{"formula": "rutile-type CrO₂(100) slab", "case": "d_slab = 4.4 Å", "xc": "vdW-DF-cx", "calculated electronic band gap [eV]": 0.0}
{"formula": "ordered Sn₀.₅Ge₀.₅Sb(110) slab", "sg": "I4̄2d", "case": "d_slab = 8.6 Å", "xc": "LDA", "surface energy per unit area [J/m²]": 0.5}